Q: What does r2SCAN+rVV10 give for polar orthorhombic (Pca21) Hf0.5Zr0.5O2 with Ti on 6.25% of the cation sites (film constrained in plane to the (111) net of the polar phase, biaxially strained by -3%, own lowest-energy orientation, alloy modeled by one Hf15Zr15Ti2O64 SQS)?
A: The average QTAIM atomic charge of Ti is 2.35 e, the average QTAIM atomic charge of Hf is 2.72 e, the average QTAIM atomic charge of Zr is 2.68 e and the average QTAIM atomic charge of O is -1.34 e.